When BaCaZnSb2 (Cmc2_1) is calculated with vdW-DF2, the calculated widest DOS gap near the Fermi level E_F is 0.243 eV and the calculated energy gap between occupied and unoccupied states is 0.243 eV.